Calculated properties

Calculations on a neutral Pd vacancy in Ba2YPdO6 [Fm-3m] (40-atom cell, from the pure elements) with PET-OMat-S (machine-learned potential) yield a formation energy of 7.9 eV. With SevenNet-l3i5 (machine-learned potential), we obtain for a neutral native platinum interstitial (Pt$_{\mathrm{i}}$) in Sr$_8$PtBi$_5$ [I$\bar{4}$] (28-atom cell, from the pure elements) a formation energy of -0.5 eV. Calculations on a neutral vacancy on the tungsten sublattice (VW) (site 4 of 6) in HfTiW$_{14}$ [Cmmm] (32-atom cell, from the pure elements) with GGA-PBEsol yield a formation energy of 4.0 eV. With GGA-PBEsol, we obtain for a neutral zirconium antisite on the niobium site (ZrNb) in ZrNbSb [I4/mmm] (30-atom cell, from the pure elements) a formation energy of -0.4 eV. Calculations on a neutral Ti vacancy (site 1 of 3) in TiWCN [P3] (36-atom cell, from the pure elements) with r2SCAN meta-GGA yield a formation energy of 6.9 eV. With SOGGA, we obtain for a neutral vacancy on the gallium sublattice (VGa) (4-fold site) in CaAg$_2$Ga$_2$ [P4/nmm] (30-atom cell, from the pure elements) (remark: doubtful: it includes the strain energy of another functional's geometry) a formation energy of 1.3 eV. With PET-OMat-S (machine-learned potential), we obtain for a neutral vacancy on the rhodium sublattice (VRh) in RhPt$_3$Pd$_3$ [R$\bar{3}$] (28-atom cell, from the pure elements) a formation energy of 0.9 eV. Calculations on a neutral gold antisite on the palladium site (AuPd) in Pd$_2$Au [I4/mmm] (27-atom cell, Pd-rich) with MS-PBEl (remark: doubtful: it includes the strain energy of another functional's geometry) yield a formation energy of 0.0 eV. With HSE06 hybrid DFT, we obtain for a neutral vacancy on the zinc sublattice (VZn) (site 1 of 3) in MgZnSe$_2$ [Cm] (24-atom cell, from the pure elements) (remark: doubtful: it includes the strain energy of another functional's geometry) a formation energy of 4.3 eV. Calculations on a neutral Sb vacancy (2-fold site) in Sb2SeTe2 [Pnma] (40-atom cell, from the pure elements) with DFT-LDA (remark: doubtful: it includes the strain energy of another functional's geometry) yield a formation energy of 1.6 eV. With GGA-PBEsol, we obtain for a neutral H interstitial in Hf6PdIn2 [P-62m] (27-atom cell, from the pure elements) a formation energy of -0.9 eV. Calculations on a neutral vacancy on the arsenic sublattice (VAs) (site 2 of 3) in In$_4$Ga$_4$As$_3$Sb$_5$ [Pmm2] (32-atom cell, from the pure elements) with WC (remark: doubtful: it includes the strain energy of another functional's geometry) yield a formation energy of 2.4 eV. With r2SCAN+rVV10, we obtain for a neutral nickel antisite on the silicon site (NiSi) in BeNi$_2$Si [P4/mmm] (32-atom cell, from the pure elements) a formation energy of 0.3 eV. With DFT-LDA, we obtain for a neutral indium antisite on the antimony site (InSb) (site 1 of 2) in InSb$_4$Te$_7$ [P$\bar{3}$m1] (36-atom cell, from the pure elements) (remark: doubtful: it includes the strain energy of another functional's geometry) a formation energy of -0.4 eV. Calculations on a neutral nitrogen interstitial (N$_{\mathrm{i}}$) in Hf$_3$CuZn$_8$ [Cm] (36-atom cell, from the pure elements) with SOGGA (remark: doubtful: it includes the strain energy of another functional's geometry) yield a formation energy of -1.2 eV. Calculations on a neutral iridium antisite on the aluminum site (IrAl) in Hf$_3$IrAu$_2$Al$_3$ [P31m] (27-atom cell, from the pure elements) with HSE06 hybrid DFT (remark: doubtful: it includes the strain energy of another functional's geometry) yield a formation energy of 1.1 eV. Calculations on a neutral vacancy on the zirconium sublattice (VZr) in HfZrMnFe [F$\bar{4}$3m] (32-atom cell, from the pure elements) with GGA-PBEsol yield a formation energy of 4.6 eV. Calculations on a neutral Cu vacancy (site 5 of 5) in SrMgCu10 [Pmmm] (24-atom cell, from the pure elements) with HSE06 hybrid DFT (remark: doubtful: it includes the strain energy of another functional's geometry) yield a formation energy of 0.9 eV. Calculations on a neutral aluminum antisite on the yttrium site (AlY) in YNi$_4$Al [Cmmm] (36-atom cell, from the pure elements) with r2SCAN+rVV10 yield a formation energy of 1.8 eV. With r2SCAN+D3(BJ)+SOC, we obtain for a neutral vacancy on the gold sublattice (VAu) in TiAu$_2$Sn [P4/mmm] (32-atom cell, from the pure elements) a formation energy of 0.9 eV. Calculations on a neutral vacancy on the hafnium sublattice (VHf) (site 4 of 4) in Hf$_4$CN$_3$ [C2/m] (48-atom cell, from the pure elements) with PET-OMAD-S (machine-learned potential) yield a formation energy of 5.8 eV. Calculations on a neutral vacancy on the magnesium sublattice (VMg) in Mg$_2$Y$_2$Cu [C2/c] (30-atom cell, from the pure elements) with r2SCAN meta-GGA yield a formation energy of 1.3 eV. Calculations on a neutral vacancy on the silicon sublattice (VSi) in La$_2$Ag$_2$SiSn [P3m1] (24-atom cell, from the pure elements) with r2SCAN meta-GGA (remark: doubtful: it includes the strain energy of another functional's geometry) yield a formation energy of 2.3 eV. With vdW-DF2, we obtain for a neutral vacancy on the aluminum sublattice (VAl) (5-fold site) in La$_3$Au$_8$Al$_3$ [P$\bar{1}$] (28-atom cell, from the pure elements) (remark: doubtful: it includes the strain energy of another functional's geometry) a formation energy of 0.8 eV.